Simulation summary

RPBE on rescaled r2SCAN geometries gives diffusion of interstitial H in Ti2AlC (P6_3/mmc, no. 194) (remark: not checked against measurements) a diffusion barrier in the (001) plane without zero-point correction of 0.35 eV and a migration energy Em within the (001) plane including r2SCAN ZPE of 0.30 eV.